Simulation summary

Q: What does DFT-r2SCAN give for monoclinic NaZnNi2O4 (sodium zinc nickel oxide) (#12) (remark: the magnetic order is undecided)?
A: The net magnetic moment is 0.12 μB per atom.